1. YThW2N6 in Imm2, No. 44: DFT-r2SCAN rigidity modulus 124 GPa, modulus of elasticity 324 GPa
2. LaLu2Pt2 in Pnma: DFT-PBEsol average volume per atom 24.7 A^3/atom
3. HgPtF6 in R-3m, No. 166: DFT-HSE06 calculated direct gap Eg^dir 3.88 eV, volumetric mass density 6.19 g/cm^3, formation energy with respect to competing phases 76 meV per atom; vs lab value: HgPtF6 (LiSbF6 type, R-3): density = 7.55 g/cm³ (powder)
4. Tl3FeCl5 in I4/mcm, No. 140: DFT-PBE calculated band gap 0.11 eV
5. LaLuAg2Au2 in Imm2, No. 44: DFT-r2SCAN formation enthalpy -0.54 eV per atom
6. EuLu2ZnAl2 in I4/mmm: DFT-PBE magnetic moment 0.00 μB/atom
7. LaMn2As2 in I4/mmm, double counting: fixed, kelvin: 600: PBEsol+DMFT at 600 K with a fixed double counting relative DMFT spectral weight of the magnetic ions at the poorer gap edge (taken as 0 for no gap or a gap set by a wide band) 0.0 %
8. Ba3PbS4 in Pmmm, No. 47: DFT-HSE06 calculated band gap 2.81 eV